Calculated properties

## PrB6 in Pm-3m, cubic
r²SCAN results
Pr 5d orbital occupancy per atom: 1.7
centre of gravity of the occupied Pr 5d states with respect to the Fermi energy: -4.67 eV
B 2p orbital occupancy per atom: 2.4
centre of gravity of the occupied B 2p states with respect to the Fermi energy: -6.02 eV

## FeTiV4O12 in C2
r2SCAN+U results
Fe 3d orbital occupancy per atom: 6.1
barycentre of the filled part of the Fe 3d band referenced to the valence band edge Ev: -3.38 eV
Ti 3d orbital occupancy per atom: 1.8
barycentre of the filled part of the Ti 3d band referenced to the valence band edge Ev: -5.04 eV
V 3d orbital occupancy per atom: 2.9
barycentre of the filled part of the V 3d band referenced to the valence band edge Ev: -4.47 eV